crystal, system, functional, net adsorbate charge (Bader partitioning of the electron density) [e], change in surface work function after adsorption [eV], highest-frequency harmonic mode of the adsorbate [1/cm]
CH3 on F-precovered Ru(0001) (11.8 F/nm²), periodic surface cell of 1.02 square nanometres, rev-vdW-DF2, -0.04, -0.04, 3008